Computed values

clean Si(001) 2×1, reaction SiH4(g) → SiH3* + H* (dissociative adsorption) at neighbouring atoms of two dimers in one row (bare Si and bare Si), lateral cell area of 2.36 nm²; transition-state theory on rev-vdW-DF2//r²SCAN+rVV10 (remark: r2SCAN+rVV10 missed its lab check on barriers; a state with two lone dangling bonds may have a lower, spin-polarized form); log10 of the rate constant of crossing the barrier in s⁻¹ (from the adsorbed state, 800 °C): 10.7; log10 of the rate constant of crossing the barrier in s⁻¹ (from the adsorbed state, 1000 °C): 11.0
otherwise H-covered Si(111), reaction Cl* + H* → HCl(g) (recombinative desorption) at two neighbouring top atoms (Si-Cl and Ge-H), 1.15 nm² cell; transition-state theory on r²SCAN+rVV10 (remark: this method missed its lab check on barriers; a state with two lone dangling bonds may have a lower, spin-polarized form; the products lie above the transition state; the saddle may be that of another motion); log10 of the rate constant of crossing the barrier in s⁻¹ (400 °C): -5.9; log10 of the rate constant of crossing the barrier in s⁻¹ (600 °C): -1.3; log10 of the rate constant of crossing the barrier in s⁻¹ (800 °C): 1.7; log10 of the rate constant of crossing the barrier in s⁻¹ (1000 °C): 3.7